Calculated properties

| Formula | Case | Theory | Remark | Initial-state chemical shift of the O 1s binding energy from its mean in the defect-free film [eV] | Initial-state O 1s core-level shift (CLS) from the same atom's binding energy in the pristine structure [eV] |
|---|---|---|---|---|---|
| amorphous Ga2O3 | O atom (bonded to 3 Ga; 3.93 Å from the defect) at interstitial H (charge -1; as a hydroxyl; nearest metals Ga at 2.4 Å, Ga at 2.4 Å, Ga at 2.5 Å, Ga at 2.8 Å and Ga at 3.2 Å) | r²SCAN | not checked against measurements; a learned potential made the glass; metals trap two of the electrons, and in HSE06 such forms are almost never as stable as charge +1; includes a lasting rearrangement of the glass; without the cell's charged background, about 0.2 eV higher per unit of positive charge; with the core hole its sign may differ | -0.49 | -0.12 |
| amorphous In-Ga oxide (In:Ga = 3:1) | O atom (bonded to 3 Ga; 3.57 Å from the defect) at interstitial H (charge -1; as H on metal; nearest metals In at 1.8 Å, In at 1.9 Å, Ga at 2.8 Å, Ga at 3.0 Å and Ga at 3.7 Å) | r²SCAN | not checked against measurements; a learned potential made the glass; usually not the lowest form at this charge; without the cell's charged background, about 0.2 eV higher per unit of positive charge; with the core hole its sign may differ | 0.34 | -0.16 |
| a-InGaZnO<sub>4</sub> at a low density of 5.53 g/cm³ | O atom (bonded to 1 In and 2 Ga; 2.96 Å from the defect) at interstitial H (charge -1; as a hydroxyl; nearest metals In at 2.5 Å, Ga at 2.5 Å, Ga at 2.6 Å, Zn at 2.6 Å and In at 3.1 Å) | r²SCAN | not checked against measurements; a learned potential made the glass; metals trap two of the electrons, and in HSE06 such forms are almost never as stable as charge +1; includes a lasting rearrangement of the glass; without the cell's charged background, about 0.2 eV higher per unit of positive charge; with the core hole its sign may differ | 0.13 | 0.38 |
| amorphous 3:1:2 indium-gallium-zinc oxide | O atom (bonded to 1 In and 2 Ga; 2.67 Å from the defect) at an O vacancy (charge +2; the missing O was bonded to 2 In and 1 Ga; nearest metals In at 2.3 Å, In at 2.4 Å, Ga at 2.6 Å, Zn at 3.4 Å and Ga at 3.5 Å) | r²SCAN | not checked against measurements; a learned potential made the glass; without the cell's charged background, about 0.2 eV higher per unit of positive charge; with the core hole its sign may differ | 0.50 | 0.06 |
| amorphous In-Ga-Zn oxide (In:Ga:Zn = 2:1:1) | O atom (bonded to 2 In and 1 Ga; 2.74 Å from the defect) at an O vacancy holding one H (charge -1; as H on metal; the missing O was bonded to 1 Ga and 2 Zn; nearest metals Zn at 1.6 Å, Ga at 1.6 Å, Zn at 2.2 Å, Zn at 2.6 Å and In at 3.3 Å) | r²SCAN | not checked against measurements; a learned potential made the glass; the structure isn't a minimum in HSE06; it may ionize in a larger cell; metals trap two of the electrons, and in HSE06 such forms are almost never as stable as charge +1; without the cell's charged background, about 0.2 eV higher per unit of positive charge; with the core hole its sign may differ | -0.19 | -0.04 |
| amorphous In-Ga oxide (In:Ga = 1:1) | O atom (bonded to 2 In and 1 Ga; 3.89 Å from the defect) at interstitial H (charge -1; as a hydroxyl; nearest metals In at 2.4 Å, Ga at 2.5 Å, In at 2.5 Å, In at 2.7 Å and Ga at 3.0 Å) | r²SCAN | not checked against measurements; a learned potential made the glass; metals trap two of the electrons, and in HSE06 such forms are almost never as stable as charge +1; includes a lasting rearrangement of the glass; without the cell's charged background, about 0.2 eV higher per unit of positive charge; with the core hole its sign may differ | -0.54 | -0.24 |
| amorphous In-Ga-Zn oxide (In:Ga:Zn = 1:1:4) | O atom (bonded to 2 In and 2 Zn; 2.90 Å from the defect) at interstitial H (charge -1; as H on metal; nearest metals Zn at 1.6 Å, Zn at 1.7 Å, Zn at 2.9 Å, Ga at 3.2 Å and In at 3.5 Å) | r²SCAN | not checked against measurements; a learned potential made the glass; usually not the lowest form at this charge; includes a lasting rearrangement of the glass; without the cell's charged background, about 0.2 eV higher per unit of positive charge; with the core hole its sign may differ | -0.33 | -0.25 |
| amorphous 1:4:1 indium-gallium-zinc oxide | O atom (bonded to 1 In and 3 Ga; to 1 In and 2 Ga without the defect; 2.43 Å from the defect) at an O vacancy holding one H (charge +1; as H on metal; the missing O was bonded to 3 Ga; nearest metals Ga at 1.8 Å, Ga at 2.0 Å, Ga at 2.2 Å, Ga at 3.1 Å and Zn at 3.1 Å) | r²SCAN | not checked against measurements; a learned potential made the glass; without the cell's charged background, about 0.2 eV higher per unit of positive charge; with the core hole its sign may differ | 0.03 | 0.51 |
| amorphous 2:3:1 indium-gallium-zinc oxide | O atom (bonded to 1 In, 1 Ga and 1 Zn; 3.46 Å from the defect) at interstitial H (charge -1; as a hydroxyl; nearest metals Zn at 2.5 Å, Ga at 2.6 Å, In at 2.8 Å, In at 2.9 Å and In at 3.0 Å) | r²SCAN | not checked against measurements; a learned potential made the glass; metals trap two of the electrons, and in HSE06 such forms are almost never as stable as charge +1; includes a lasting rearrangement of the glass; without the cell's charged background, about 0.2 eV higher per unit of positive charge; with the core hole its sign may differ | -0.21 | -0.40 |
| amorphous 1:3:2 indium-gallium-zinc oxide | O atom (bonded to 1 In, 1 Ga and 1 Zn; to 1 In, 1 Ga and 2 Zn without the defect; 2.49 Å from the defect) at an O vacancy holding one H (charge -1; as H on metal; the missing O was bonded to 2 In, 1 Ga and 1 Zn; nearest metals In at 2.0 Å, In at 2.2 Å, Ga at 2.2 Å, Zn at 2.3 Å and Ga at 3.5 Å) | r²SCAN | not checked against measurements; a learned potential made the glass; metals trap two of the electrons, and in HSE06 such forms are almost never as stable as charge +1; without the cell's charged background, about 0.2 eV higher per unit of positive charge; with the core hole its sign may differ | -0.30 | 0.23 |
| amorphous In2O3 | O atom (bonded to 3 In; 3.15 Å from the defect) at an O vacancy holding two H (charge 0; as two H on metals; the missing O was bonded to 4 In; nearest metals In at 1.8 Å, In at 2.4 Å, In at 2.5 Å, In at 3.1 Å and In at 3.7 Å) | r²SCAN | not checked against measurements; a learned potential made the glass; with the core hole its sign may differ | -0.31 | -0.09 |
| a-In-Zn-O (cation ratio In:Zn = 5:1) | O atom (bonded to 3 In and 1 Zn; 3.85 Å from the defect) at interstitial H (charge +1; as a hydroxyl; nearest metals In at 2.4 Å, In at 2.5 Å, In at 2.6 Å, In at 2.8 Å and In at 3.3 Å) | r²SCAN | not checked against measurements; a learned potential made the glass; without the cell's charged background, about 0.2 eV higher per unit of positive charge; with the core hole its sign may differ | 0.53 | 0.26 |
| amorphous 3:2:1 indium-gallium-zinc oxide | O atom (bonded to 2 In, 1 Ga and 1 Zn; to 1 In, 1 Ga and 1 Zn without the defect; 3.49 Å from the defect) at interstitial H (charge +1; as a hydroxyl; nearest metals Ga at 2.4 Å, Ga at 2.7 Å, In at 2.8 Å, Ga at 3.1 Å and Ga at 3.4 Å) | r²SCAN | not checked against measurements; a learned potential made the glass; without the cell's charged background, about 0.2 eV higher per unit of positive charge; with the core hole its sign may differ | -0.34 | 0.06 |
| amorphous In-Ga-Zn oxide (In:Ga:Zn = 1:2:1) | O atom (bonded to 2 Ga and 2 Zn; 2.86 Å from the defect) at an O vacancy holding two H (charge +2; as one H on metal and a hydroxyl; the missing O was bonded to 1 In, 2 Ga and 1 Zn; nearest metals Ga at 1.7 Å, Ga at 2.2 Å, In at 2.4 Å, Zn at 2.5 Å and Zn at 3.6 Å) | r²SCAN | not checked against measurements; a learned potential made the glass; without the cell's charged background, about 0.2 eV higher per unit of positive charge; with the core hole its sign may differ | -0.21 | -0.22 |
| a-In-Zn-O (cation ratio In:Zn = 1:1) | O atom (bonded to 4 Zn; 3.03 Å from the defect) at an O vacancy (charge +2; the missing O was bonded to 2 In and 2 Zn; nearest metals Zn at 2.1 Å, In at 2.3 Å, In at 2.5 Å, Zn at 3.0 Å and Zn at 3.1 Å) | r²SCAN | not checked against measurements; a learned potential made the glass; without the cell's charged background, about 0.2 eV higher per unit of positive charge; with the core hole its sign may differ | 0.33 | -0.06 |
| amorphous 10:1:1 indium-gallium-zinc oxide | O atom (bonded to 3 In and 1 Ga; 3.24 Å from the defect) at interstitial H (charge -1; as H on metal; nearest metals In at 1.8 Å, In at 2.1 Å, In at 2.9 Å, In at 2.9 Å and In at 3.2 Å) | r²SCAN | not checked against measurements; a learned potential made the glass; usually not the lowest form at this charge; without the cell's charged background, about 0.2 eV higher per unit of positive charge; with the core hole its sign may differ | 0.51 | -0.18 |
| amorphous 1:1:2 indium-gallium-zinc oxide | O atom (neighbours Zn at 1.87 Å (which has 4 O), Zn at 1.92 Å (4 O), In at 2.12 Å (5 O); 3.22 Å from the defect) at an O vacancy (charge +2; the missing O was bonded to 1 In, 1 Ga and 2 Zn; nearest metals Zn at 2.4 Å, Zn at 2.4 Å, Ga at 2.6 Å, Zn at 3.3 Å and Ga at 3.4 Å) | r²SCAN | not checked against measurements; a learned potential made the glass; includes a lasting rearrangement of the glass; without the cell's charged background, about 0.2 eV higher per unit of positive charge; with the core hole its sign may differ | -0.70 | -1.15 |
| a-Ga-Zn-O (cation ratio Ga:Zn = 1:2) | O atom (bonded to 2 Ga and 2 Zn; 3.47 Å from the defect) at an O vacancy (charge 0; the missing O was bonded to 1 Ga and 3 Zn; nearest metals Zn at 1.5 Å, Ga at 1.7 Å, Zn at 2.0 Å, Zn at 3.1 Å and Zn at 3.2 Å) | r²SCAN | not checked against measurements; a learned potential made the glass; with the core hole its sign may differ | -0.02 | -0.03 |
| amorphous In-Ga-Zn oxide (In:Ga:Zn = 5:1:6) | O atom (bonded to 1 In and 2 Zn; 3.95 Å from the defect) at interstitial H (charge +1; as a hydroxyl; nearest metals Zn at 2.6 Å, In at 2.7 Å, In at 2.7 Å, In at 2.9 Å and Zn at 2.9 Å) | r²SCAN | not checked against measurements; a learned potential made the glass; without the cell's charged background, about 0.2 eV higher per unit of positive charge; with the core hole its sign may differ | 0.15 | 0.09 |
| amorphous Ga-Zn oxide (Ga:Zn = 1:5) | O atom (bonded to 1 Ga and 2 Zn; 3.12 Å from the defect) at an O vacancy holding two H (charge +2; as one H on metal and a hydroxyl; the missing O was bonded to 4 Zn; nearest metals Zn at 2.1 Å, Zn at 2.2 Å, Zn at 2.3 Å, Zn at 2.8 Å and Zn at 3.7 Å) | r²SCAN | not checked against measurements; a learned potential made the glass; without the cell's charged background, about 0.2 eV higher per unit of positive charge; with the core hole its sign may differ | -0.31 | 0.19 |
| amorphous 4:1:1 indium-gallium-zinc oxide | O atom (bonded to 2 In and 2 Ga; 2.59 Å from the defect) at an O vacancy holding one H (charge +1; as H on metal; the missing O was bonded to 3 In and 1 Ga; nearest metals In at 2.2 Å, In at 2.3 Å, Zn at 2.8 Å, In at 2.8 Å and Ga at 3.3 Å) | r²SCAN | not checked against measurements; a learned potential made the glass; without the cell's charged background, about 0.2 eV higher per unit of positive charge; with the core hole its sign may differ | 0.44 | -0.14 |